Simulation summary

OH on Se's site in free-standing monolayer WSe2 (2H) under 2% biaxial compression / r²SCAN+rVV10 / q at EF = E_VBM + Eg/2: 1 e
Si_Sn in free-standing puckered monolayer SnS / HSE06 / q at EF = E_VBM + Eg/2: 0.00 e / most positive stable charge state: 2 e / minimum stable defect charge q_min: 0.00 e
vanadium on Mo's site in free-standing monolayer MoSi2N4 / dielectric-dependent range-separated hybrid r²SCAN (remark: a charge is only barely stable) / q at EF = E_VBM + Eg/2: -1 e / most positive stable charge state: 1 e / minimum stable defect charge q_min: -1 e